{"formula": "silicon-rich hydrogenated amorphous silicon nitride (SiN:H) with 13% H (modelled as Si52N56H16)", "case": "reaction Si-N + HBr → Si-Br + H-N of one molecule with one Si-N bond, at one 1.75 Å bond picked as typical, with the attacked Si bonded to 1 H and 3 N, and the leaving N to 3 Si at angles of 108° and 133° to the bond, in the product", "xc": "r2SCAN+rVV10", "remark": "the glass is a bond-switching model", "internuclear distance r between the attacked silicon and the leaving nitrogen [Å]": 3.33, "interatomic distance from the attacked Si center to the Br of the reacting molecule [Å]": 2.19, "internuclear distance r from the transferred H to the Br of the attacking molecule [Å]": 2.76, "internuclear distance r from the migrating H to the leaving-group N [Å]": 1.02}